1. BiCuCr2O8 in I-4m2: r2SCAN+U valence-band separation E_v1 − E_v2 0.08 eV
2. AgInCr2O8·2H2O in No. 2: r²SCAN valence-band separation E_v1 − E_v2 0.77 eV
3. Fe2As3P in No. 6: r²SCAN valence-band separation E_v1 − E_v2 0.06 eV
4. RbNaTeBr6 in No. 149: r2SCAN+rVV10 valence-band separation E_v1 − E_v2 0.31 eV
5. CuPH2Se4 in P1: r²SCAN valence-band separation E_v1 − E_v2 0.02 eV
6. Ag4SiP8 in I41/a: r²SCAN valence-band separation E_v1 − E_v2 0.01 eV
7. Sr3W2O9 in C2/c: r²SCAN valence-band separation E_v1 − E_v2 0.00 eV
8. C8H4N16O2 in No. 14: r2SCAN+rVV10 valence-band separation E_v1 − E_v2 0.00 eV
9. cesium lithium lanthanum fluoride (Cs2LiLaF6) in No. 225: r²SCAN valence-band separation E_v1 − E_v2 0.00 eV
10. gold aluminum sulfide (AuAlS2) in No. 194: r²SCAN valence-band separation E_v1 − E_v2 0.04 eV
11. Na2SmAcTe4 in P2/m: r2SCAN+rVV10 valence-band separation E_v1 − E_v2 0.00 eV
12. LiBa4Sb3O12 in Im-3m: r²SCAN valence-band separation E_v1 − E_v2 0.00 eV